Crystal & Symmetry & System & Theory & Calculated band-gap energy [eV] \\
\hline
orthorhombic Y3Rh2Ge & Cmcm, No. 63 & - & r²SCAN & 0.00 \\
tetragonal ScAsO4 & I41/a, No. 88 & - & DD-r2SCANH with spin-orbit coupling & 6.64 \\
tetragonal Sr2CuNiCoFeN4 & P4mm, No. 99 & - & r²SCAN & 0.00 \\
hexagonal Li6Tc3N6HF2 & P63/mmc, No. 194 & - & HSE & 1.07 \\
monoclinic PbSnSe3 & P21/m, No. 11 & - & G0W0 with spin-orbit coupling & 0.81 \\
Zn2InAsN4 & Pc & - & HSE & 2.30 \\
LiBi2VO6 & Cc & start: HSE06 & G0W0@HSE06 with spin-orbit coupling & 4.03 \\
monoclinic Ag5(HF2)2F8 & C2/m, No. 12 & - & HSE & 2.64 \\
tetragonal Cu2Hg2SiSe5 & P-4, No. 81 & - & r2SCAN+rVV10 & 0.00 \\
HSi2O3F3 & P3 & - & HSE & 8.26 \\
BCNF4 & Pnma & - & GW (G0W0@r2SCAN) & 12.58 \\
Fe2S3 & Cmc21 & - & HSE & 1.66 \\
orthorhombic VS & Pmmn, No. 59 & - & HSE & 2.19 \\
ScVWO7 & Cm & - & r2SCAN+rVV10 & 3.11 \\
monoclinic Rb3Fe2GaO6 & P21, No. 4 & - & HSE & 4.39 \\
triclinic Li3WO4(OH) & P-1, No. 2 & - & HSE & 5.30 \\
Cs10MoAs14O3SI2 & P1 & - & DD-r2SCANH with spin-orbit coupling & 1.95 \\
BeCN2 & Pnma & - & r²SCAN & 1.36 \\
triclinic BeSn2N2 & P1, No. 1 & - & r2SCAN+rVV10 & 0.00 \\
rhombohedral SrHgS2 & R-3m, No. 166 & - & HSE & 3.15 \\
orthorhombic CoGe3 & Cmce, No. 64 & no spin & r²SCAN & 0.00 \\
triclinic Cs5Ge2TeS6 & P-1, No. 2 & - & r²SCAN & 1.51 \\
orthorhombic Ca2PbSnTeSe3 & Pmmm, No. 47 & - & r²SCAN & 0.00 \\
rhombohedral MnFeSnSe3 & R3m, No. 160 & - & r2SCAN+rVV10 & 0.66 \\